Calculated properties

PBE+U predicts that an atomically thin sheet of MoS3 (molybdenum sulfide) has an ionization potential of 6.1 eV.

DFT-r2SCAN predicts that a sheet of ZrSn3S8 has an ionization potential of 7.0 eV.

DFT-PBEsol gives a sheet of BiSb3Te6 (+1% biaxial strain in its plane) an ionization potential of 5.1 eV.

PBE+D3 predicts that an atomically thin sheet of H2ZnO2 (both in-plane lattice constants changed by +2%) has an ionization potential of 4.2 eV.

DFT (LDA) predicts that an atomically thin sheet of As2Se3 has an ionization potential of 5.3 eV.

DFT-PBE predicts that an atomically thin sheet of PtS2 (platinum sulfide) has an ionization potential of 6.3 eV.

PW91 predicts that an atomically thin sheet of TiSnF8 (titanium tin fluoride) has an ionization potential of 10.8 eV.

BLYP gives an atomically thin sheet of ZrTe2I2 an ionization potential of 5.1 eV.

DFT-HSE06 gives an atomically thin sheet of PbO (lead oxide) (both in-plane lattice constants changed by +1%) an ionization potential of 5.1 eV.

DFT-PBE predicts that an atomically thin sheet of SnPtSe4 (tin platinum selenide) (both in-plane lattice constants changed by +1.5%) has an ionization potential of 5.6 eV.

HSE06@PBE gives a sheet of MoS2 an ionization potential of 6.1 eV.

HSE06@PBE gives an atomically thin sheet of AlS (aluminum sulfide) (same cell size and shape as AlSe) an ionization potential of 5.8 eV.

PBE0@PBE predicts that an atomically thin sheet of BiSbTe3 (both in-plane lattice constants changed by +1%) (remark: doubtful) has an ionization potential of 5.7 eV.

DFT-PBEsol gives an atomically thin sheet of ZnAl2S4 (zinc aluminum sulfide) an ionization potential of 5.1 eV.

DFT-PBEsol gives an atomically thin sheet of PtAsF (uniaxial strain of +3% in the sheet plane, transverse to the shortest primitive vector) (remark: doubtful) an ionization potential of 6.0 eV.

PBE+D3 gives a sheet of SrPbPI (remark: doubtful) an ionization potential of 6.0 eV.

DFT-PBE predicts that a sheet of Sb2S3 has an ionization potential of 5.9 eV.

r2SCAN+D3(BJ) gives a sheet of PbSn3O4 (remark: doubtful) an ionization potential of 5.7 eV.

DFT-PBEsol gives an atomically thin sheet of ZnGa2O4 (zinc gallium oxide) an ionization potential of 5.6 eV.

PBE+rVV10L predicts that an atomically thin sheet of ordered MoS0.5Se1.5 (uniaxial strain of +2% in the sheet plane, transverse to the shortest primitive vector) (remark: doubtful) has an ionization potential of 5.4 eV.

DFT-PBEsol predicts that an atomically thin sheet of As2Te3 has an ionization potential of 4.8 eV.

PBE+D3 gives an atomically thin sheet of SnSSe (remark: doubtful) an ionization potential of 6.1 eV.

DFT (LDA) predicts that an atomically thin sheet of MoSSe (remark: doubtful) has an ionization potential of 6.2 eV.

DFT-r2SCAN predicts that a sheet of InGaS2 (remark: doubtful) has an ionization potential of 6.8 eV.